| Crystal | Method | Remark | Result |
|---|---|---|---|
| Pt3Sn on Ge(110) | r2SCAN meta-GGA | - | interfacial energy γ -0.01 J/m² |
| Cmcm ScSi(001) on R-3m NaHF2(01-12) | r2SCAN+rVV10 | - | d_min (film–substrate) 2.17 angstrom; interfacial dipole shift 2.15 eV |
| RuTi–a-HfSiO4 interface | r2SCAN with HSE06 band edges | a learned potential made the glass; doubtful | Schottky barrier to the valence band 4.658 eV |
| HfSSe/PtTeSe vdW heterojunction | r2SCAN+rVV10 with HSE06 band edges | this method failed a lab check: barrier for holes | VBM of the bottom layer relative to the top layer 0.545 eV |
| Sn(100) on CaSnO3(001) (orthorhombic perovskite structure) | r2SCAN+rVV10 | - | interface distance d_int 2.00 angstrom |
| arsenene on SnSb2Te4 | HSE06 with r2SCAN's spin-orbit shift | - | theoretical bandgap of the bottom layer 0.585 eV; theoretical bandgap of the top layer 2.117 eV |
| Pm-3m SmRh(110) on R-3m RbDyO2(10-14) | r2SCAN+rVV10 with HSE06 band edges | this method failed a lab check: a barrier's change between two metals on one substrate; 4f levels left out | Schottky barrier to the conduction band 1.17 eV; Schottky barrier to the valence band 3.87 eV |
| V2O5(001)/t-HfO2(101) heterojunction | r2SCAN+rVV10 with HSE06 band edges | - | VBM of the film relative to the substrate -1.48 eV; CBM of the film relative to the substrate -4.95 eV |
| t-HfO2(100)/MgH2(110) | r2SCAN+rVV10 | - | work of separation 1.32 J/m²; d_min (film–substrate) 1.91 angstrom; interfacial dipole shift -1.18 eV |
| diamond(110)–BePd interface | r2SCAN meta-GGA | - | interfacial energy γ 4.31 J/m² |
| GaN(0001)–NiSb interface | r2SCAN meta-GGA | - | interfacial energy γ 1.52 J/m² |
| Na2O(110)/Sr2B2O5(001) | r2SCAN+rVV10 | - | work of separation 1.57 J/m²; d_min (film–substrate) 2.23 angstrom; interfacial dipole shift -0.17 eV |
| W3Hf–a-HfSiO4 interface | r2SCAN meta-GGA | a learned potential made the glass | metal work function after separation from the dielectric 3.533 eV; unrelaxed W_sep 2.499 J/m² |
| AlGaAs2(001)–YGa6 interface | r2SCAN meta-GGA | - | interfacial energy γ 0.05 J/m² |
| Nb2CS2 (2L) | r2SCAN+rVV10 | - | kn 64.8 GPa/nm; interlayer shear stiffness 19.0 GPa/nm; vdW gap between facing atomic planes 3.000 angstrom |
| TiSi(001)/ZnGeN2(100) | r2SCAN+rVV10 | - | d_min (film–substrate) 1.79 angstrom; interfacial dipole shift -0.80 eV |
| Cr3C(011) deposited on Cu2HgGeS4(110) | r2SCAN+rVV10 with HSE06 band edges | this method failed a lab check: a barrier's change between two metals on one substrate | Schottky barrier to the conduction band 0.32 eV; Schottky barrier to the valence band 0.76 eV |
| interface of LaLuxY1−xO3 (x = 0.75) with BaSnO3, coherently strained to (001)-oriented BaSnO3 | a dielectric-dependent hybrid with spin–orbit coupling | this method failed a lab check: barrier for electrons | CBM of the second layer relative to the first layer -4.425 eV |
| 4H-SiC(0001)–WIr3 interface | r2SCAN with HSE06 band edges | this method failed its lab check | Schottky barrier to the conduction band 1.60 eV; Schottky barrier to the valence band 1.53 eV |
| CsCuO(110)/ZrS3(001) heterojunction | r2SCAN+rVV10 with HSE06 band edges | - | VBM of the film relative to the substrate 1.37 eV; CBM of the film relative to the substrate 1.59 eV |
| TiTe2(0001)/GaAs(110) | r2SCAN+rVV10 | - | d_min (film–substrate) 3.41 angstrom; interfacial dipole shift 0.14 eV |
| Ge(111)–V3B2 interface | r2SCAN meta-GGA | - | interfacial energy γ 1.55 J/m² |
| Cr(110) on ScN(001) (rock salt structure) | r2SCAN+rVV10 | this method failed its lab check | work of separation 1.80 J/m²; interfacial work of adhesion (bounded above by 2γ of the metal) 1.80 J/m²; contact angle θ 115 degrees |
| the interface of WSi2(110) on Si(111) | r2SCAN meta-GGA | an idealized interface; this method failed its lab check | electron Schottky barrier height 0.31 eV; Schottky barrier height for holes 0.47 eV |